Relaxed structures from a DFT study of AlH(CH3) adsorbed on Al-terminated Ni2Al3(10-11)

They can include metastable forms and reference structures, such as a clean host or a free molecule. Learned potentials proposed many of the starting structures, and made any amorphous part.

A slab (Al61CH4Ni30), relaxed in rev-vdW-DF2 with the first 50 atoms held:
96
Lattice="11.7163 0 0 -5.5533 10.3166 0 0 0 25" pbc="T T F"
Al 5.361 1.13 6
Al 1.908 3.193 6
Al -1.546 5.256 6
Al 6.716 7.32 6
Al 3.262 9.383 6
Al 2.685 0.572 6.107
Al 8.154 1.882 6.054
Al -0.769 2.635 6.107
Al 4.7 3.946 6.054
Al 7.493 4.698 6.107
Al 1.246 6.009 6.054
Al 4.039 6.762 6.107
Al -2.208 8.072 6.054
Al 0.585 8.825 6.107
Al 6.055 10.136 6.054
Ni 9.837 0.777 7.418
Ni 6.383 2.841 7.418
Ni 2.929 4.904 7.418
Ni -0.524 6.967 7.418
Ni -3.978 9.031 7.418
Ni 7.162 0.221 7.528
Ni 3.708 2.284 7.528
Ni 0.254 4.348 7.528
Ni -3.2 6.411 7.528
Ni 5.063 8.474 7.528
Al 2.598 0.427 8.839
Al -0.856 2.49 8.839
Al 7.407 4.553 8.839
Al 3.953 6.617 8.839
Al 0.499 8.68 8.839
Al 5.391 1.179 8.892
Al 8.184 1.932 8.946
Al 1.937 3.243 8.892
Al 4.73 3.995 8.946
Al -1.517 5.306 8.892
Al 1.276 6.059 8.946
Al 6.746 7.369 8.892
Al -2.178 8.122 8.946
Al 3.292 9.433 8.892
Al 6.085 10.185 8.946
Ni 7.074 0.074 10.257
Ni 3.62 2.138 10.257
Ni 0.166 4.201 10.257
Ni -3.287 6.264 10.257
Ni 4.975 8.328 10.257
Ni 0.945 1.582 10.366
Ni 9.207 3.645 10.366
Ni 5.753 5.708 10.366
Ni 2.299 7.771 10.366
Ni -1.155 9.835 10.366
Al 8.105 1.794 11.64
Al 4.636 3.87 11.639
Al -2.243 7.98 11.639
Al 6 10.051 11.64
Al 2.607 0.439 11.698
Al -0.83 2.534 11.738
Al 7.413 4.567 11.699
Al 1.187 5.91 11.671
Al 3.967 6.633 11.71
Al 0.506 8.701 11.71
Al 5.412 1.226 11.765
Al 1.961 3.271 11.801
Al -1.503 5.34 11.801
Al 6.777 7.41 11.765
Al 3.312 9.467 11.765
Ni 0.829 1.397 13.164
Ni 9.099 3.455 13.164
Ni 5.665 5.526 13.186
Ni 2.197 7.601 13.183
Ni -1.274 9.671 13.185
Ni 9.874 0.839 13.257
Ni 6.421 2.93 13.268
Ni 2.966 5.002 13.251
Ni -0.456 7.046 13.25
Ni -3.918 9.106 13.268
Al 2.71 0.663 14.446
Al 7.99 1.624 14.419
Al 4.51 3.687 14.407
Al 7.561 4.764 14.446
Al -2.345 7.782 14.407
Al 5.906 9.869 14.419
Al 5.343 1.116 14.461
Al -0.79 2.6 14.535
Al 1.854 3.192 14.539
Al -1.523 5.21 14.539
Al 4.082 6.805 14.472
Al 6.712 7.298 14.461
Al 0.603 8.883 14.471
Al 3.247 9.358 14.474
Al 1.185 5.907 14.583
H 1.12 5.792 16.292
Al 0.186 4.241 16.424
C 0.052 4.038 18.381
H -0.572 3.169 18.637
H 1.046 3.89 18.829
H -0.4 4.932 18.836

A slab (Al61CH4Ni30), relaxed in rev-vdW-DF2 with the first 50 atoms held:
96
Lattice="11.7163 0 0 -5.5533 10.3166 0 0 0 25" pbc="T T F"
Al 5.361 1.13 6
Al 1.908 3.193 6
Al -1.546 5.256 6
Al 6.716 7.32 6
Al 3.262 9.383 6
Al 2.685 0.572 6.107
Al 8.154 1.882 6.054
Al -0.769 2.635 6.107
Al 4.7 3.946 6.054
Al 7.493 4.698 6.107
Al 1.246 6.009 6.054
Al 4.039 6.762 6.107
Al -2.208 8.072 6.054
Al 0.585 8.825 6.107
Al 6.055 10.136 6.054
Ni 9.837 0.777 7.418
Ni 6.383 2.841 7.418
Ni 2.929 4.904 7.418
Ni -0.524 6.967 7.418
Ni -3.978 9.031 7.418
Ni 7.162 0.221 7.528
Ni 3.708 2.284 7.528
Ni 0.254 4.348 7.528
Ni -3.2 6.411 7.528
Ni 5.063 8.474 7.528
Al 2.598 0.427 8.839
Al -0.856 2.49 8.839
Al 7.407 4.553 8.839
Al 3.953 6.617 8.839
Al 0.499 8.68 8.839
Al 5.391 1.179 8.892
Al 8.184 1.932 8.946
Al 1.937 3.243 8.892
Al 4.73 3.995 8.946
Al -1.517 5.306 8.892
Al 1.276 6.059 8.946
Al 6.746 7.369 8.892
Al -2.178 8.122 8.946
Al 3.292 9.433 8.892
Al 6.085 10.185 8.946
Ni 7.074 0.074 10.257
Ni 3.62 2.138 10.257
Ni 0.166 4.201 10.257
Ni -3.287 6.264 10.257
Ni 4.975 8.328 10.257
Ni 0.945 1.582 10.366
Ni 9.207 3.645 10.366
Ni 5.753 5.708 10.366
Ni 2.299 7.771 10.366
Ni -1.155 9.835 10.366
Al 4.655 3.857 11.635
Al 1.194 5.929 11.645
Al -2.258 7.985 11.629
Al 6 10.054 11.645
Al 2.611 0.447 11.701
Al 8.095 1.782 11.693
Al -0.847 2.502 11.71
Al 7.416 4.571 11.697
Al 3.963 6.632 11.706
Al 5.412 1.224 11.766
Al 1.962 3.286 11.759
Al -1.496 5.341 11.762
Al 6.771 7.41 11.764
Al 0.531 8.737 11.762
Al 3.322 9.477 11.775
Ni 0.858 1.407 13.177
Ni 6.448 2.926 13.227
Ni 9.104 3.475 13.192
Ni 5.64 5.526 13.182
Ni -0.489 7.027 13.249
Ni 2.19 7.607 13.202
Ni -1.267 9.639 13.16
Ni 9.871 0.86 13.264
Ni 2.986 4.968 13.256
Ni -3.938 9.119 13.254
Al 4.565 3.647 14.41
Al 1.109 5.755 14.428
Al -2.39 7.79 14.402
Al 5.909 9.919 14.428
Al 2.755 0.624 14.457
Al 5.406 1.079 14.469
Al -0.731 2.667 14.473
Al 1.908 3.167 14.457
Al 7.526 4.779 14.453
Al -1.544 5.224 14.463
Al 4.056 6.795 14.458
Al 6.666 7.326 14.466
Al 3.277 9.364 14.545
Al 8.071 1.776 14.595
Al 0.503 8.748 14.601
H 3.071 9.431 16.267
Al 7.13 0.049 16.416
C 6.827 0.306 18.351
H 5.94 0.936 18.516
H 7.69 0.799 18.821
H 1.107 9.659 18.854

A slab (Al61CH4Ni30), relaxed in rev-vdW-DF2 with the first 50 atoms held:
96
Lattice="11.7163 0 0 -5.5533 10.3166 0 0 0 25" pbc="T T F"
Al 5.361 1.13 6
Al 1.908 3.193 6
Al -1.546 5.256 6
Al 6.716 7.32 6
Al 3.262 9.383 6
Al 2.685 0.572 6.107
Al 8.154 1.882 6.054
Al -0.769 2.635 6.107
Al 4.7 3.946 6.054
Al 7.493 4.698 6.107
Al 1.246 6.009 6.054
Al 4.039 6.762 6.107
Al -2.208 8.072 6.054
Al 0.585 8.825 6.107
Al 6.055 10.136 6.054
Ni 9.837 0.777 7.418
Ni 6.383 2.841 7.418
Ni 2.929 4.904 7.418
Ni -0.524 6.967 7.418
Ni -3.978 9.031 7.418
Ni 7.162 0.221 7.528
Ni 3.708 2.284 7.528
Ni 0.254 4.348 7.528
Ni -3.2 6.411 7.528
Ni 5.063 8.474 7.528
Al 2.598 0.427 8.839
Al -0.856 2.49 8.839
Al 7.407 4.553 8.839
Al 3.953 6.617 8.839
Al 0.499 8.68 8.839
Al 5.391 1.179 8.892
Al 8.184 1.932 8.946
Al 1.937 3.243 8.892
Al 4.73 3.995 8.946
Al -1.517 5.306 8.892
Al 1.276 6.059 8.946
Al 6.746 7.369 8.892
Al -2.178 8.122 8.946
Al 3.292 9.433 8.892
Al 6.085 10.185 8.946
Ni 7.074 0.074 10.257
Ni 3.62 2.138 10.257
Ni 0.166 4.201 10.257
Ni -3.287 6.264 10.257
Ni 4.975 8.328 10.257
Ni 0.945 1.582 10.366
Ni 9.207 3.645 10.366
Ni 5.753 5.708 10.366
Ni 2.299 7.771 10.366
Ni -1.155 9.835 10.366
Al 8.105 1.799 11.647
Al 4.65 3.862 11.647
Al 1.185 5.949 11.641
Al 6.031 10.053 11.641
Al -0.837 2.505 11.705
Al 7.428 4.589 11.729
Al 3.957 6.641 11.705
Al -2.271 7.967 11.658
Al 2.623 0.489 11.76
Al 5.411 1.212 11.775
Al 1.95 3.309 11.759
Al -1.482 5.337 11.76
Al 6.756 7.415 11.76
Al 0.542 8.731 11.76
Al 3.344 9.475 11.759
Ni -1.269 9.643 13.079
Ni 0.842 1.394 13.238
Ni 9.098 3.461 13.2
Ni 5.643 5.525 13.2
Ni -0.504 7.054 13.245
Ni 2.183 7.592 13.238
Ni -3.911 9.089 13.245
Ni 9.917 0.873 13.255
Ni 6.43 2.919 13.267
Ni 2.976 5.02 13.254
Al 7.999 1.609 14.419
Al -0.7 2.765 14.443
Al 1.955 3.155 14.449
Al 4.533 3.679 14.419
Al -1.642 5.305 14.446
Al 1.034 5.701 14.398
Al 4.121 6.884 14.443
Al 6.804 7.259 14.446
Al 3.205 9.407 14.449
Al 5.884 9.802 14.398
Al 5.329 1.074 14.471
Al 7.493 4.699 14.513
Al 2.696 0.542 14.606
Al -2.272 7.964 14.603
Al 0.555 8.819 14.606
H -2.033 8.367 16.26
Al -1.135 9.864 16.515
C -1.019 10.053 18.476
H 5.131 0.622 18.742
H -0.541 9.171 18.93
H -2.018 10.17 18.922
